Simulation summary

Q: What does r²SCAN + spin-orbit coupling give for positive charge carriers (holes) in AgTiO5As (space group C2/c, no. 15) (remark: The holes are so heavy that they may hop rather than move in bands, which the calculation assumes)?
A: The Seebeck coefficient at 600 K (doping 1e+18 per cm³) is 798 μV/K, the Seebeck coefficient at 600 K (doping 1e+19 per cm³) is 599 μV/K, the Seebeck coefficient at 600 K (doping 1e+20 per cm³) is 401 μV/K and the Seebeck coefficient at 600 K (doping 1e+21 per cm³) is 200 μV/K.

Q: What does r²SCAN+rVV10 give for Sn2MgK2S6 (space group C2/m, no. 12) (at T = 600 K)?
A: The median speed (heat carriers along the best direction) is 2.2 km/s and the median lifetime (heat carriers along the best direction) is 3.1 ps.

Task: estimate the r2SCAN result for InPdMg2 (space group P4/mmm, no. 123).
Answer: superconducting temperature at other mu star (0.10) 0.00 K and superconducting temperature at other mu star (0.16) 0.00 K

Task: estimate the r2SCAN result for Hf7CeO16 (space group P1, no. 1).
Answer: static dielectric constant 24.5

Q: What does r2SCAN give for Rh2LaO6 (space group P-31m, no. 162) (at T = 300 K)?
A: The median free path (heat carriers) is 12 nm, the median speed (heat carriers) is 2.6 km/s and the median lifetime (heat carriers) is 5.7 ps.

Q: What does r2SCAN give for Mn2Co21B6 (space group Fm-3m)?
A: The formation energy is -0.11 eV/atom.

Q: What does r²SCAN+U give for MnAg2F6 (space group P4_2/mnm, no. 136) (remark: has imaginary modes)?
A: The most imaginary phonon frequency is -27 cm-1 and the highest phonon frequency is 622 cm-1.

Q: What does r²SCAN+rVV10 give for tin(IV) sulfide (SnS2) (space group R-3m, no. 166) (remark: has imaginary modes)?
A: The most imaginary phonon frequency is -16 cm-1, the highest phonon frequency is 364 cm-1 and the highest longitudinal phonon frequency at gamma is 362 cm-1.